Computed values

Rh in place of one Cu atom 3.7 Å below the Cu(110) surface by rev-vdW-DF2 → height of Rh above the clean surface's top atoms -3.73 Å, displacement of Rh from the lattice site 0.01 Å, distance from Rh to the nearest Cu 2.57 Å, Bader charge of Rh -0.37 e, largest displacement of a host atom 0.04 Å
single Rh-for-Nb substitution in the uppermost atomic plane of Nb(110) by rev-vdW-DF2 → height of Rh above the clean surface's top atoms -0.19 Å, displacement of Rh from the lattice site 0.19 Å, distance from Rh to the nearest Nb 2.62 Å, Bader charge of Rh -1.18 e, largest displacement of a host atom 0.04 Å
substitutional Rh at the Nb site 1.2 Å below the Si-terminated NbSi2(10-12) surface by rev-vdW-DF2 → height of Rh above the clean surface's top atoms -1.44 Å, displacement of Rh from the lattice site 0.27 Å, distance from Rh to the nearest Si 2.44 Å, distance from Rh to the nearest Nb 3.00 Å, Bader charge of Rh -0.81 e, largest displacement of a host atom 0.14 Å
substitutional Rh at the Mo site 1.5 Å below the Si-terminated Mo3Si(110) surface by rev-vdW-DF2 → height of Rh above the clean surface's top atoms -1.61 Å, displacement of Rh from the lattice site 0.08 Å, distance from Rh to the nearest Mo 2.49 Å, distance from Rh to the nearest Si 2.66 Å, Bader charge of Rh -0.70 e, largest displacement of a host atom 0.06 Å